Computed values

The band of the skeletal bend at CH bonded to two C and Ru (2 modes per cell) at the reacting site after the step O-H* + RuCpEt(CO)2 → O-Ru(C5H5)(CO)2* + C2H6 on α-cristobalite SiO2(101) with 4.9 single silanols per nm² (1.6 nm² cell) was studied in rev-vdW-DF2 (remark: such values missed their lab check in r2SCAN+rVV10; the product may have lower forms), where its intensity-weighted average harmonic wavenumber equals 592 1/cm.
Within optB86b-vdW on r²SCAN geometries, vacancy-mediated Cd diffusion in rhodium metal (Fm-3m, #225) (on Rh's site, paired with a vacancy of Rh) (remark: the same calculation in r2SCAN missed its lab check on differences between solutes) is found to have an intrinsic diffusion activation energy (equilibrium vacancies) of 3.64 eV and an activation energy for diffusion with a frozen-in vacancy concentration of 1.60 eV.
the CH<sub>2</sub>OH adsorbate on Mo(110) precovered with acetylacetonate (acac) at an areal density of 2.3 nm⁻² (1.75 nm² cell, acac: acetylacetonate) was studied in r²SCAN+rVV10//rev-vdW-DF2 (remark: the same calculation in rev-vdW-DF2 missed its lab check on clean surfaces; the layer has a lower arrangement that the search missed), where its E<sub>f</sub> [CH<sub>4</sub>(g)/H<sub>2</sub>O(g)/H<sub>2</sub>(g) reference] equals 0.72 eV.
Within HSE06, Ge on Al's site next to Si on Al's site in wurtzite AlN (P63mc) (charge -1, spin 1/2, about Cs symmetry, nucleus: Al with 4 N at 1.87 to 1.92 Å, 2.86 Å from the atom with the most spin, mean of 2 alike) (remark: this charge is never the stable one) is found to have a ²⁷Al quadrupolar coupling constant of -2.88 MHz, an electric field gradient asymmetry parameter of 0.72, a ∫(ρ↑ − ρ↓) dV over the atom's Voronoi cell of 0.056 electrons, a local s-channel spin population (PAW-sphere projection) of -0.001 electrons, a site-projected net spin of p character (PAW sphere) of 0.005 electrons and an integrated d spin density inside the atomic PAW sphere of 0.008 electrons.
Within HSE06, S on N's site next to a vacancy of Ga in wurtzite GaN (P63mc) (charge -1, spin 1/2, about C1 symmetry, nucleus: N with 4 Ga at 1.95 to 1.96 Å, 2.97 Å from the atom with the most spin) is found to have an isotropic ¹⁴N hfcc of 5.49 MHz, a ¹⁴N dipolar HFCC A<sub>dip</sub> (A∥ = A<sub>iso</sub> + 2A_dip) of 2.08 MHz, a C<sub>Q</sub>(¹⁴N) of -0.07 MHz, a ∫(ρ↑ − ρ↓) dV over the atom's Voronoi cell of 0.036 electrons, a local s-channel spin population (PAW-sphere projection) of 0.002 electrons and a site-projected net spin of p character (PAW sphere) of 0.026 electrons.
The W<sub>Hf</sub> defect in hafnia (Pca2<sub>1</sub>, #29) (charge -2, spin 1, about C1 symmetry, nucleus: Hf with 7 O at 2.06 to 2.21 Å, 3.45 Å from the atom with the most spin) was studied in r²SCAN on HSE06 geometries (remark: this charge is never the stable one; the electron may be partly the host's own), where its ∫(ρ↑ − ρ↓) dV over the atom's Voronoi cell equals 0.004 electrons.
the gas-phase abstraction Cu(iPr-amd) + O → Cu(CH3CH(CH2)NC(CH3)NCH(CH3)CH3) + OH (iPr-amd: N,N'-diisopropylacetamidinate) was studied in ωB97X-D3(BJ), where its Cu Hirshfeld charge (first product) equals 0.43 e, its new O–H bond length in the second product equals 0.98 Å, its O–H Mayer bond order in the second product (new bond) equals 0.99 and its O Hirshfeld charge (product 2) equals -0.17 e.
A C atom (bonded to H, O and 2 C; one of 3 alike) of intact adsorbed Al(OiPr)3 on hydroxylated α-Al<sub>2</sub>O<sub>3</sub>(0001) slab carrying 15.3 bridging OH groups per square nanometer of surface (coverage 0.73 per nm²) was studied in PBEsol ΔSCF on r²SCAN+rVV10 geometries (remark: its lab check passed, but had no case like this), where its C 1s binding energy (referenced to the vacuum level of the adsorbate-free surface, calibrated to one measured line) equals 290.89 eV.